silver substituting for copper at the (211) twin boundary in θ-CuAl2 (solute coverage of one atom per 0.74 nm²) was studied in r²SCAN (remark: not checked against measurements), where its energy of the solute at its most stable segregation site minus that on a substitutional site in bulk CuAl2 equals -0.17 eV.